We ran transition-state theory on RPBE//r2SCAN+rVV10 on the reaction SiH2Cl* → SiHCl* + H* (decomposition of an adsorbed fragment; the group's H moves to a surface Si atom that is three or more bonds from its site, and its Si atom bonds to a surface Si atom that is two bonds from its site) at the two atoms of one dimer (Si-SiH2Cl and Si-Cl) on otherwise clean Si(001)-2×1 (2.36 nm² cell) (remark: r2SCAN+rVV10 missed its lab check on barriers; a bare dimer is flat rather than buckled in some state; a spin crossing wasn't calculated) and found that its log10 of the rate coefficient for crossing the barrier, in s⁻¹, at 400 °C is 4.7, its log10 of the rate coefficient for crossing the barrier, in s⁻¹, at 600 °C is 6.6, its log10 of the rate coefficient for crossing the barrier, in s⁻¹, at 800 °C is 7.8 and its log10 of the rate coefficient for crossing the barrier, in s⁻¹, at 1000 °C is 8.6.
When the reaction O-WF5* + BEt3 → O-WEtF4* + BEt2F (ligand swap with a co-reactant; following O-H* + WF6 → O-WF5* + HF; the grafted W is bonded to one O of the surface) on α-cristobalite SiO2(101) with 4.9 single silanols per nm² (1.63 nm² cell) is calculated with transition-state theory on r2SCAN+rVV10 (remark: not checked against measurements), the lg(k/s⁻¹), adsorbed state → TS, at 100 °C is -5.8, the lg(k/s⁻¹), adsorbed state → TS, at 200 °C is -2.3, the lg(k/s⁻¹), adsorbed state → TS, at 300 °C is 0.0 and the lg(k/s⁻¹), adsorbed state → TS, at 400 °C is 1.6.